Formula	Space group	Method	Remark	Formation energy per atom [eV/atom]
Ag1 As1 F1 La1	P4/nmm	HSE06	-	-2.08
C16H16N2O4	P-1	r²SCAN+D3(BJ)	-	-0.26
ordered Sb0.5P3.5Al3	R3m	PBEsol	-	-0.39
KIn6	Pm-3m	LDA	-	0.21
Ba2 Ge1 S2 Se2	P2_1/m	HSE06	-	-1.56
Cu1 H6 Pb1	R-3m	vdW-DF-cx	doubtful: it includes the strain energy of another functional's geometry	0.42
Y3Pt2Hg3	P-62m	HSE06	doubtful: it includes the strain energy of another functional's geometry	-0.97
Co2 Ga1 Mg2	Immm	PBEsol	-	-0.08
Al1 Cr3 N2	P6_3/mmc	MS0	doubtful: it includes the strain energy of another functional's geometry	-0.44
Al4 Co2 Ta1 Ti1	Pmm2	vdW-DF-C09	doubtful: it includes the strain energy of another functional's geometry	-0.32
P1 S3 Sn1	R-3	LDA	doubtful: it includes the strain energy of another functional's geometry	-0.52
Cr1 Se8 Te3	P-3m1	rev-vdW-DF2	-	-0.11